First-principles data

* RhNaF6 (R-3): DFT (LDA) (remark: doubtful: it includes the strain energy of another functional's geometry) formation enthalpy -1.98 eV per atom